Calculated properties

According to DFT (r2SCAN), Nd3Tb3CrBiTe (P-6, #174) has a theoretical density of 7.89 g/cm3 and a density of states at the Fermi level of 0.36 per eV per atom.

At the r2SCAN+U+rVV10 level, Cu2O(SeO3) (copper oxyselenite) (Cc, #9) shows a theoretical density of 5.27 g/cm3.

According to DFT (r2SCAN), Sc2Ge5 (Cmmm) has a theoretical density of 5.89 g/cm3, an energy relative to competing phases of 144 meV atom⁻¹, a cohesive energy (E_coh) of 4.29 eV atom⁻¹ and a density of states at the Fermi level of 0.32 per eV per atom.

According to DFT (r2SCAN), Li2RuNbO6 (Pc, #7) has a theoretical density of 4.99 g/cm3, an energy relative to competing phases of 21 meV atom⁻¹ and a cohesive energy (E_coh) of 5.41 eV atom⁻¹.

At the DFT (r2SCAN) level, In2C (I4/mmm, #139) shows a theoretical density of 5.77 g/cm3, an energy relative to competing phases of 253 meV atom⁻¹, a cohesive energy (E_coh) of 3.88 eV atom⁻¹ and a density of states at the Fermi level of 0.33 per eV per atom.

According to DFT (r2SCAN), Cu2HgO3 (C2/c, #15) has a theoretical density of 7.20 g/cm3, an energy relative to competing phases of 67 meV atom⁻¹ and a cohesive energy (E_coh) of 3.38 eV atom⁻¹.

At the DFT (r2SCAN) level, Ga3O4 (P-1, #2) shows a theoretical density of 5.59 g/cm3, an energy relative to competing phases of 94 meV atom⁻¹ and a cohesive energy (E_coh) of 4.74 eV atom⁻¹.

At the DFT (r2SCAN) level, Os2Si (Cmcm, #63) shows a theoretical density of 16.90 g/cm3, a cohesive energy (E_coh) of 7.12 eV atom⁻¹ and a density of states at the Fermi level of 0.517 per eV per atom.

At the DFT (r2SCAN) level, BaGa2MoS6 (P1) shows a theoretical density of 3.81 g/cm3, an energy relative to competing phases of 49 meV atom⁻¹, a cohesive energy (E_coh) of 4.33 eV atom⁻¹ and a density of states at the Fermi level of 0.12 per eV per atom.

According to DFT (r2SCAN), Mg3TiO5 (Cmme, #67) has a theoretical density of 3.59 g/cm3, an energy relative to competing phases of 23 meV atom⁻¹ and a cohesive energy (E_coh) of 5.77 eV atom⁻¹.

At the r2SCAN+U level, Cu5FeRh6O13 (P-6m2, #187) shows a theoretical density of 6.84 g/cm3 and an energy relative to competing phases of 18 meV atom⁻¹.

According to DFT (r2SCAN), Ni3CuAl3Si5 (R3m, #160) has a theoretical density of 4.66 g/cm3, an energy relative to competing phases of 17 meV atom⁻¹, a cohesive energy (E_coh) of 4.73 eV atom⁻¹ and a density of states at the Fermi level of 0.20 per eV per atom.

According to r2SCAN+rVV10, Mn4Fe3Sb3 (P-3m1, #164) has a theoretical density of 7.12 g/cm3, an energy relative to competing phases of 36 meV atom⁻¹, a cohesive energy (E_coh) of 3.81 eV atom⁻¹ and a density of states at the Fermi level of 0.57 per eV per atom.

According to r2SCAN+U, bixbyite nickel sesquioxide has a theoretical density of 5.81 g/cm3, an energy relative to competing phases of 81 meV atom⁻¹ and a density of states at the Fermi level of 0.28 per eV per atom. Experimentally, Ni2O3 (phase not stated) has a density of 4.83 g/cm³.

At the DFT (r2SCAN) level, W2NiC2 (Imm2) shows a theoretical density of 13.91 g/cm3, an energy relative to competing phases of 253 meV atom⁻¹, a cohesive energy (E_coh) of 7.05 eV atom⁻¹ and a density of states at the Fermi level of 0.52 per eV per atom.

According to r2SCAN+rVV10, Sn3O5Te (P21, #4) has a theoretical density of 6.56 g/cm3, an energy relative to competing phases of 46 meV atom⁻¹, a cohesive energy (E_coh) of 4.63 eV atom⁻¹ and a density of states at the Fermi level of 0.07 per eV per atom.